First-principles data

Calculations on As₄CaPd₂ in I4/mmm with rev-vdW-DF2 yield an electronic DOS in a window of about ±0.4 eV centered on the Fermi energy of 0.391 states/eV per atom and an ω_max(Γ) of the simulation cell of 269.4 1/cm. With rVV10, we obtain for CH3Cl in Cmc21 (remark: without LO-TO splitting) a maximum zone-center phonon frequency (no LO-TO splitting) of 3095 1/cm. Calculations on B₂NiY in Amm2 with HSEsol yield an electronic DOS in a window of about ±0.2 eV centered on the Fermi energy of 0.366 states/eV per atom and an average vF of 3.890 10⁵ m/s. Calculations on Ni₅Ta in P6̄2m (-4.5% axial strain along [0001] at fixed cross-section) with r²SCAN+SOC yield an electronic DOS in a window of about ±0.2 eV centered on the Fermi energy of 0.686 states/eV per atom, a strain-induced change in total energy of 32.45 meV per atom and a uniaxial stress σ (positive in tension) of -21.22 GPa.